DFT results

## cubic VIrIn7O8 in #216
r2SCAN meta-GGA results
bulk modulus B0: 131 GPa

## tetragonal BiCa2As in #123
r2SCAN+rVV10 results
formation energy: -1.00 eV per atom

## tetragonal SnIn3Au4 in #139
r2SCAN meta-GGA results
formation energy: -0.18 eV per atom

## inverse weberite MnVF5·2H2O
r2SCAN+U results
bulk modulus B0: 57 GPa

## monoclinic Ag5MgCa6 in #10
r2SCAN meta-GGA results
Fermi-level density of states: 0.87 per eV per atom

## trigonal SnBi4Se7 in #164
HSE06 hybrid DFT results
calculated Eg^dir: 0.74 eV
calculated band-gap energy (incl. SOC): 0.12 eV
calculated SOC-corrected minimum direct gap: 0.12 eV

## monoclinic GaAgBa3 in #12
r2SCAN meta-GGA results
4p-projected electron count per Ga site in the occupied bands: 2.8
mean energy of the filled gallium 4p states measured from the Fermi level: -1.72 eV

## Zr2IrSi2 in Immm
r2SCAN meta-GGA results
imaginary part of the interband dielectric function at 3 eV: 11
imaginary part of the interband dielectric function at 5 eV: 11